{"compound": "Pb7Se3Te4", "space_group": "Cm", "method": "HSE06", "calculated width of the largest electronic gap close to E_F [eV]": 0.842, "calculated gap between the highest occupied and lowest unoccupied levels [eV]": 0.842}
{"compound": "BN", "space_group": "F-43m", "system": "substitutional As on the B site, 1 of 27 replaced", "method": "SevenNet-0+D3(BJ) (machine-learned potential)", "energy of substitution [eV]": 5.33}
{"compound": "YAlN2", "space_group": "P-4m2", "system": "neutral Y-on-Al antisite, 32-atom host supercell, chemical potentials taken from the elemental phases", "method": "MACE-MPA-0 (machine-learned potential)", "formation energy [eV]": -0.97}
{"compound": "Ba3Sr3Ta2N6", "space_group": "Pm", "method": "SCAN0", "remark": "doubtful: it includes the strain energy of another functional's geometry", "energy of mixing ΔE_mix (reference states: Sr3TaN3 and Ba3TaN3, both in space group Cmcm) [meV/atom]": 19.24}
{"compound": "Ir4Rh5Ni(110) surface", "space_group": "P4/mmm", "system": "thickness t = 7.6 Å", "method": "PBEsol", "work function Φ [eV]": 5.41}
{"compound": "ThRh2B2C", "space_group": "I4/mmm", "system": "substitutional S on the B site, 1 of 10 replaced", "method": "r²SCAN", "density of states within about 0.4 eV of the Fermi energy [states/eV per atom]": 0.284}
{"compound": "RhCoPt2(11-20) surface", "space_group": "R-3m", "system": "thickness t = 4.0 Å", "method": "r²SCAN", "remark": "doubtful", "work function Φ [eV]": 4.75}
{"compound": "CoPdNi2", "space_group": "P-6m2", "system": "substitutional Cu on the Pd site, 1 of 9 replaced", "method": "PBEsol", "remark": "doubtful", "total spin moment per cell [Bohr magnetons]": 29.73}
{"compound": "Rh2O3(II)-type Fe2O3(100) surface", "system": "thickness t = 6.9 Å", "method": "PBEsol", "density of states within about 0.2 eV of the Fermi energy [states/eV per atom]": 0.625, "spin polarization around the Fermi energy [%]": -85.49, "maximum site-projected spin moment [Bohr magnetons]": 2.374}
{"compound": "TlInCdGeSe4", "space_group": "I222", "method": "LDA", "heat of formation [eV/atom]": -0.33}
{"compound": "Co4Cu(110) surface", "space_group": "I4/m", "system": "thickness t = 11.7 Å", "method": "r²SCAN", "density of states within about 0.2 eV of the Fermi energy [states/eV per atom]": 0.779, "spin polarization around the Fermi energy [%]": -64.19, "maximum site-projected spin moment [Bohr magnetons]": 2.140}
{"compound": "double perovskite Ca2FeOsO6", "system": "neutral F interstitial defect, 40-atom host supercell, chemical potentials taken from the elemental phases", "method": "PBEsol", "remark": "doubtful", "formation energy [eV]": -0.33}
{"compound": "VWGeSi3", "space_group": "Amm2", "method": "PBEsol", "unit-cell edge length a [Å]": 4.508, "lattice constant b [Å]": 4.524, "cell length c [Å]": 7.891, "volumetric mass density [g/cm3]": 8.083, "nearest-neighbor distance averaged over all atoms [Å]": 2.591, "minimum distance between any two atoms [Å]": 2.581}
{"compound": "V3C", "space_group": "Pmmn", "method": "PET-OMat-S (machine-learned potential)", "Hill-averaged shear modulus G_H [GPa]": 87.31, "Young's modulus (Voigt–Reuss–Hill average) [GPa]": 228.1, "VRH Poisson's ratio": 0.306, "longitudinal sound velocity v_l (polycrystalline) [km s⁻¹]": 7.321, "shear sound speed (polycrystalline) [km s⁻¹]": 3.869, "Θ_D (elastic) [K]": 566.7}
{"compound": "Pt2CuAl", "space_group": "P4/mmm", "system": "Fe substituting for Al, 1 in 8", "method": "PBEsol", "energy of substitution [eV]": 2.25}
{"compound": "Rh2ZnIn2", "space_group": "P4/mbm", "system": "neutral In vacancy, 30-atom cell", "method": "HSE06", "density of states within about 0.4 eV of the Fermi energy [states/eV per atom]": 0.254}